{"formula": "GaN", "case": "point defect Cd(Ga), charge 0, spin 1/2, about Cs symmetry, nucleus: Ga with 4 N at 1.94 to 1.95 Å, 3.52 Å from the atom with the most spin", "xc": "HSE", "remark": "the isotropic part lacks core polarization", "smallest-magnitude principal value of the ⁶⁹Ga hyperfine tensor [MHz]": -14.3, "middle principal value of A(⁶⁹Ga) by magnitude [MHz]": -15.4, "gallium-69 hyperfine parameter along the principal axis of strongest coupling [MHz]": -15.5}
{"formula": "β-Ga2O3", "case": "Mg(Ga)–N(O) center, charge +3, spin 1/2, on the O site with 3 Ga at a mean 1.91 Å and the Ga site with 6 O at a mean 2.00 Å, about C1 symmetry, nucleus: Ga with 4 O at 1.77 to 1.98 Å, 2.58 Å from the atom with the most spin", "xc": "HSE", "remark": "the isotropic part lacks core polarization", "smallest-magnitude principal value of the ⁶⁹Ga hyperfine tensor [MHz]": 67.4, "middle principal value of A(⁶⁹Ga) by magnitude [MHz]": 70.3, "gallium-69 hyperfine parameter along the principal axis of strongest coupling [MHz]": 89.9}
{"formula": "GaAs", "case": "point defect Pd(Ga), charge 0, spin 3/2, about Td symmetry, nucleus: Ga with 4 As at 2.45 to 2.46 Å, 3.99 Å from the atom with the most spin, mean of 12 alike", "xc": "HSE", "remark": "the ground state is unsure; the isotropic part lacks core polarization", "smallest-magnitude principal value of the ⁶⁹Ga hyperfine tensor [MHz]": 5.01, "middle principal value of A(⁶⁹Ga) by magnitude [MHz]": 5.52, "gallium-69 hyperfine parameter along the principal axis of strongest coupling [MHz]": 11.3}